[rev-vdW-DF2//r2SCAN+rVV10] five-coordinate site of α-AlF3(01-12), reaction Al* + 3 F* + HNMe2(g) → Al vacancy + AlF2(NMe2)(g) + HF(g) at a top Al atom (originally bonded to 5 F), 1.92 nm² cell (remark: r2SCAN+rVV10 missed its lab check on which materials etch): energy of the overall reaction per atom removed = 5.60 eV